the gas-phase protolysis MoH2(EtCp)2 + HCOOH → MoH(EtCp)2(HCOO) + H2 was studied in r2SCAN-D4//ωB97X-D3(BJ) (remark: the same calculation in ωB97M-V missed its lab check on activation energies), where its activation enthalpy ΔH‡ at 298 K for the singlet pathway from isolated reactants equals 120.3 kJ/mol. Within r2SCAN on HSE06 geometries, Os replacing Zr in m-zirconia (charge +1, spin 3/2, about C1 symmetry, nucleus: Os with 6 O at 1.90 to 2.04 Å, part of the defect and with the most spin) is found to have a Voronoi spin population of the atom of 2.023 electrons. the substitutionally Co-doped Σ5 (310)[001] symmetric tilt GB in fcc Cu (0.20 nm² of GB area per Co atom, stretched perpendicular to the GB plane at 0 K, in-plane lattice parameters fixed, bicrystal of 40 sites, 3.6 Å minimum width, GBs 12 Å apart, strain measured from the undoped bicrystal length, tension taken as positive) was studied in RPBE (remark: a rearranged structure's, as it has already given way in part), where its normal stress at 9% strain equals 10.4 GPa, its normal stress at 12% strain equals 12.6 GPa, its normal stress at 15% strain equals 13.2 GPa and its normal stress at 15.75% strain equals 13.4 GPa. Within r²SCAN, a Ga atom (bonded to 5 O at 1.84 to 2.06 Å) in amorphous In-Ga-Zn oxide (In:Ga:Zn = 1:2:1) (defect-free, quenched sample 7) (remark: such values missed their lab check; a learned potential made the glass) is found to have a gallium-71 quadrupolar coupling C_Q of -13.9 MHz and a quadrupolar asymmetry parameter η_Q of 0.89. Within r²SCAN, an O atom (bonded to 1 In and 3 Zn; 3.43 Å from the defect) at an O vacancy (charge +2; the missing O was bonded to 4 Zn; nearest metals Zn at 2.0 Å, Zn at 2.1 Å, Zn at 2.1 Å, Zn at 2.3 Å and Ga at 3.3 Å) in amorphous In-Ga-Zn oxide (In:Ga:Zn = 5:1:6) (remark: such values missed their lab check; a learned potential made the glass; the sign means little, as η is near 1) is found to have a nuclear quadrupole coupling constant C_Q of ¹⁷O of 1.55 MHz and a quadrupolar asymmetry parameter η_Q of 0.91. A Zn atom (bonded to 4 O; 3.48 Å from the defect) at an O vacancy holding one H (charge +1; as H on metal; the missing O was bonded to 4 Zn; nearest metals Zn at 1.9 Å, Zn at 1.9 Å, Zn at 2.4 Å, Zn at 3.1 Å and Zn at 3.2 Å) in amorphous In-Zn oxide (In:Zn = 1:2) was studied in HSE06 on r2SCAN geometries (remark: such values missed their lab check; a learned potential made the glass), where its QCC C_Q for Zn-67 equals -15.9 MHz. A Cl atom (bonded to Sn, and to Hf of the surface) of intact adsorbed SnCl4 on amorphous HfO2 surface with OH at an areal density of 6.7 nm⁻² (surface coverage 0.84 nm⁻²) was studied in HSE06 ΔSCF on r2SCAN+rVV10 geometries (remark: not checked against measurements; one small patch, and a learned potential made the glass), where its ΔBE(Cl 2p3/2) vs. Cl bonded to Sn in SnCl4(g) equals -3.05 eV. An In atom (bonded to 5 O; 3.23 Å from the defect) at interstitial H (charge -1; as H on metal; nearest metals Zn at 1.7 Å, Zn at 1.7 Å, In at 3.2 Å, In at 3.2 Å and Zn at 3.5 Å) in a-In–Ga–Zn–O with cation ratio In:Ga:Zn = 2:1:2 was studied in HSE06 on r2SCAN geometries (remark: such values missed their lab check, which had only other elements; a learned potential made the glass; usually not the lowest form at this charge), where its indium-115 quadrupolar coupling C_Q equals -222 MHz.